First-principles data

| crystal | system | functional | remark | result |
|---|---|---|---|---|
| a-InGaZnO (In:Ga:Zn = 3:2:1) | O atom (bonded to 1 In and 2 Ga; to 1 In, 2 Ga and 1 Zn without the defect; 3.58 Å from the defect) at an O vacancy (charge +2; the missing O was bonded to 1 In and 2 Ga; nearest metals In at 2.2 Å, Ga at 2.4 Å, Ga at 3.2 Å, In at 3.7 Å and Ga at 3.8 Å) | HSE06 on r²SCAN geometries | such values missed their lab check; a learned potential made the glass | quadrupole coupling C_Q of ¹⁷O 5.60 MHz |
| a-InGaO (In:Ga = 1:2) | O atom (bonded to 1 In and 2 Ga; 3.56 Å from the defect) at an O vacancy (charge 0; the missing O was bonded to 1 In and 2 Ga; nearest metals Ga at 1.2 Å, In at 2.2 Å, Ga at 2.6 Å, Ga at 2.8 Å and Ga at 3.5 Å) | HSE06 on r²SCAN geometries | such values missed their lab check; a learned potential made the glass; the sign means little, as η is near 1 | quadrupole coupling C_Q of ¹⁷O 2.25 MHz |
| a-InZnO (In:Zn = 5:1) | O atom (bonded to 3 In and 1 Zn at 1.97 to 2.22 Å), undefected host, quenched structure no. 7 | r2SCAN | such values missed their lab check; a learned potential made the glass | quadrupole coupling C_Q of ¹⁷O -1.64 MHz; field-gradient asymmetry η 0.33 |
| amorphous In-Ga-Zn oxide (In:Ga:Zn = 1:3:2) | O atom (bonded to 1 In, 1 Ga and 1 Zn; 3.60 Å from the defect) at an O vacancy holding two H (charge 0; as two H on metals; the missing O was bonded to 1 Ga and 3 Zn; nearest metals Zn at 1.7 Å, Zn at 2.0 Å, Ga at 2.3 Å, Zn at 2.9 Å and Ga at 3.2 Å) | HSE06 on r²SCAN geometries | such values missed their lab check; a learned potential made the glass | quadrupole coupling C_Q of ¹⁷O 5.70 MHz |
| a-GaZnO (Ga:Zn = 1:1) | O atom (bonded to 1 Ga and 2 Zn; 3.24 Å from the defect) at interstitial H (charge +1; as a hydroxyl; nearest metals Ga at 2.4 Å, Zn at 2.4 Å, Ga at 3.0 Å, Zn at 3.1 Å and Zn at 3.5 Å) | HSE06 on r²SCAN geometries | such values missed their lab check; a learned potential made the glass; the sign means little, as η is near 1 | quadrupole coupling C_Q of ¹⁷O -4.32 MHz |
| a-InZnO (In:Zn = 1:5) | O atom (bonded to 4 Zn; 2.85 Å from the defect) at an O vacancy holding two H (charge 0; as two H on metals; the missing O was bonded to 2 In and 2 Zn; nearest metals Zn at 2.1 Å, Zn at 2.1 Å, In at 2.2 Å, In at 2.8 Å and Zn at 3.2 Å) | LAK on r²SCAN geometries | such values missed their lab check; a learned potential made the glass; the sign means little, as η is near 1 | quadrupole coupling C_Q of ¹⁷O 1.50 MHz |
| a-GaZnO (Ga:Zn = 1:5) | O atom (bonded to 1 Ga and 3 Zn; 3.15 Å from the defect) at interstitial H (charge -1; as H on metal; nearest metals Zn at 1.8 Å, Zn at 1.8 Å, Zn at 2.6 Å, Zn at 2.8 Å and Zn at 2.8 Å) | HSE06 on r²SCAN geometries | such values missed their lab check; a learned potential made the glass; usually not the lowest form at this charge | quadrupole coupling C_Q of ¹⁷O 1.96 MHz |
| a-InZnO (In:Zn = 1:1) | O atom (bonded to 4 In; 3.60 Å from the defect) at interstitial H (charge -1; as a hydroxyl; nearest metals In at 2.6 Å, In at 2.7 Å, In at 3.2 Å, In at 3.2 Å and In at 3.4 Å) | HSE06 on r²SCAN geometries | such values missed their lab check; a learned potential made the glass; it may ionize in a larger cell; metals trap two of the electrons, and in HSE06 such forms are almost never as stable as charge +1 | quadrupole coupling C_Q of ¹⁷O 3.67 MHz |